Calculated properties

compound, space group, case, functional, remark, binding energy for Si_{Hf}⁰ + V_{Hf}⁰ ⇌ (Si_{Hf}–V_{Hf})⁰ (positive if bound) [eV]
monoclinic HfZrO₄, Pc, "(Si_{Hf}–V_{Hf}) defect complex, modeled as an ordered alloy", PBE0, the host may rearrange around Si_Hf–v_Hf(0); v_Hf(0) can rearrange into a lower defect; the host may rearrange around v_Hf(0); v_Hf can rearrange into a lower defect, 1.28